interstitial C atom close to the interface between SiO2 and 4H-SiC(1-100), 0.9 Å into the 4H-SiC from interface 1, bonded to 3 C at charge +2, bonded to 3 C + 1 Si at charge -4
functional: DFT (r2SCAN)
remark: one site in one model; includes a wider rearrangement of the stack; the defect moves or rebonds away from this site; not converged with the cell's size; an unsure charge correction; the same calculation in HSE06 missed its lab check
spacing of the (q/q−1) and (q+1/q) charge transition levels, U_eff = ε(q/q−1) − ε(q+1/q), at q = -1: -1.60 eV
spacing of the (q/q−1) and (q+1/q) charge transition levels, U_eff = ε(q/q−1) − ε(q+1/q), at q = -2: 1.38 eV
spacing of the (q/q−1) and (q+1/q) charge transition levels, U_eff = ε(q/q−1) − ε(q+1/q), at q = -3: 0.50 eV

O-vacancy defect near the interface of an amorphous HfO2 film on amorphous InGa3Zn2O8, mixed Ga/In coordination (2 Ga, 1 In), 5.0 Å inside a-InGa3Zn2O8 from interface 2
functional: HISS
remark: one site in one model; a nearby site is lower; a lower state of another sort isn't counted; includes a wider rearrangement of the stack; not converged with the cell's size; a lower structure may be missing; the same calculation in HSE06 missed its lab check
spacing of the (q/q−1) and (q+1/q) charge transition levels, U_eff = ε(q/q−1) − ε(q+1/q), at q = +1: -2.70 eV

O at an interstitial site in amorphous In-Ga-Zn oxide (In:Ga:Zn = 5:1:3 at. ratio), site where the defect of charge 0 relaxes into a peroxide species, one O with Ga and In neighbors at 1.87 and 2.20 Å, its partner with Zn neighbors at 1.98 and 2.07 Å
functional: hybrid DFT (HSE06)
remark: a learned potential made the glass; not checked against measurements, and a related check on crystals missed; a single hole may be bound too weakly; one site in one model
effective two-electron correlation energy (U_eff): -0.56 eV

nitrogen substituting for oxygen in amorphous indium zinc oxide with In:Zn = 2:1, at the oxygen site bound to zinc at 1.96 and 2.04 Å and to indium at 2.13 and 2.20 Å prior to defect formation
functional: DD-PBE0
remark: a learned potential made the glass; not checked against measurements, and a related check on crystals missed; a single hole may be bound too weakly; one site in one model
effective two-electron correlation energy (U_eff): -0.16 eV

interstitial O2 in an amorphous In–Ga–Zn oxide with atomic ratio In:Ga:Zn = 2:1:1, cavity-adjacent position occupied in the 0 charge state by spin-triplet O2, with a 2.49 Å Zn–O bond and the second O uncoordinated by metal
functional: DFT (r2SCAN)
remark: a learned potential made the glass; not checked against measurements, and a related check on crystals missed; one site in one model; in a larger cell the conduction band may take its electrons; includes a lasting rearrangement of the glass
effective two-electron correlation energy (U_eff): -0.34 eV

interstitial O2 in an amorphous In–Ga–Zn oxide with atomic ratio In:Ga:Zn = 1:2:1, cavity-adjacent position occupied in the 0 charge state by spin-triplet O2, with a 2.46 Å Zn–O bond and the second O uncoordinated by metal
functional: DD-PBE0
remark: a learned potential made the glass; not checked against measurements, and a related check on crystals missed; one site in one model
effective two-electron correlation energy (U_eff): -0.06 eV

O at an interstitial site in amorphous In-Ga-Zn oxide (In:Ga:Zn = 3:1:1 at. ratio), at a site where it rests at charge 0 as a peroxide ion, with O bonded to In at 2.16 Å, In at 2.19 Å, and O bonded to In at 2.16 Å, In at 2.19 Å, Zn at 2.48 Å
functional: hybrid DFT (HSE06)
remark: a learned potential made the glass; not checked against measurements, and a related check on crystals missed; a single hole may be bound too weakly; one site in one model
effective two-electron correlation energy (U_eff): -0.17 eV

one N atom replacing one O atom in amorphous In-Ga-Zn oxide (In:Ga:Zn atomic ratio 3:1:2), first coordination shell of the O site before defect formation: Ga 1.85 Å, Zn 2.02 Å, Zn 2.05 Å, In 2.11 Å
functional: HSE06 (relaxed in HSE06)
remark: a learned potential made the glass; not checked against measurements, and a related check on crystals missed; one site in one model; includes a lasting rearrangement of the glass
effective two-electron correlation energy (U_eff): -0.62 eV

N_O defect in amorphous InGaZnO4, O site originally coordinated by Ga (1.92 Å) and three Zn (1.94, 1.99 and 2.06 Å)
functional: DFT (r2SCAN)
remark: a learned potential made the glass; not checked against measurements, and a related check on crystals missed; a single hole may be bound too weakly; one site in one model
effective two-electron correlation energy (U_eff): 0.34 eV

one N atom replacing one O atom in amorphous In-Ga-Zn oxide (In:Ga:Zn atomic ratio 4:1:1), on a fourfold-coordinated O site with In neighbors at 2.12, 2.15, 2.17 and 2.20 Å in the defect-free host
functional: hybrid DFT (HSE06)
remark: a learned potential made the glass; not checked against measurements, and a related check on crystals missed; a single hole may be bound too weakly; one site in one model
effective two-electron correlation energy (U_eff): -0.65 eV

one N atom replacing one O atom in amorphous In-Ga-Zn oxide (In:Ga:Zn atomic ratio 4:2:3), first coordination shell of the O site before defect formation: Ga 1.88 Å, Zn 2.05 Å, Zn 2.06 Å, In 2.41 Å
functional: HSE06 (relaxed in HSE06)
remark: a learned potential made the glass; not checked against measurements, and a related check on crystals missed; one site in one model
effective two-electron correlation energy (U_eff): -0.62 eV

nitrogen substituting for oxygen in amorphous indium zinc oxide with In:Zn = 1:3, on a fourfold-coordinated O site with Zn (1.95, 1.98, 2.01 Å) and In (2.22 Å) neighbors in the pristine host
functional: hybrid DFT (HSE06)
remark: a learned potential made the glass; not checked against measurements, and a related check on crystals missed; a single hole may be bound too weakly; one site in one model
effective two-electron correlation energy (U_eff): -0.18 eV

Si dangling bond (backed by three O) near the interface of SiO2 on Si(001) under 1.5% biaxial compression, z = 3.3 Å into amorphous SiO2, with z = 0 at interface 2
functional: hybrid DFT (HSE06)
remark: one site in one model; this method missed its lab check
spacing of the (q/q−1) and (q+1/q) charge transition levels, U_eff = ε(q/q−1) − ε(q+1/q), at q = 0: 1.41 eV

interstitial O in amorphous Ga-Zn oxide (Ga:Zn = 1:1), at a site where it rests at charge 0 as a peroxide ion, with O bonded to Ga at 1.91 Å, Zn at 2.00 Å, and O bonded to Ga at 1.89 Å, Zn at 2.32 Å
functional: DD-PBE0
remark: a learned potential made the glass; not checked against measurements, and a related check on crystals missed; a single hole may be bound too weakly; one site in one model; a lower form of another sort isn't counted
effective two-electron correlation energy (U_eff): -1.22 eV

interstitial O in amorphous In2O3, at a site where it rests at charge 0 as a peroxide ion, with O bonded to In at 2.13 Å, and O bonded to In at 2.11 Å, In at 2.17 Å
functional: DD-PBE0
remark: a learned potential made the glass; not checked against measurements, and a related check on crystals missed; a single hole may be bound too weakly; one site in one model; includes a lasting rearrangement of the glass
effective two-electron correlation energy (U_eff): -0.69 eV

O vacancy near the monoclinic-HfO2(001)/amorphous-SiO2 interface, site bonded to 3 Hf atoms, 3.4 Å on the monoclinic HfO2 side of interface 1
functional: hybrid DFT (HSE06)
remark: one site in one model; a nearby site is lower; a lower state of another sort isn't counted; this method missed its lab check
spacing of the (q/q−1) and (q+1/q) charge transition levels, U_eff = ε(q/q−1) − ε(q+1/q), at q = 0: 1.37 eV